Computed values

Compound & Symmetry & Functional & ρ$_{calc}$ [g/cm3] & Cohesive energy [eV atom⁻¹] \\
\hline
TlUO$_3$Cl & #11 & DFT (r2SCAN) & 6.99 & 5.44 \\